Calculated properties

trigonal Ti$_2$NH$_2$ (space group P$\bar{3}$m1), element: Ti by r2SCAN, with a core hole → mean Ti 2p3/2 binding energy with a core hole 454.45 eV, range of the Ti 2p3/2 binding energies over the sites 0.00 eV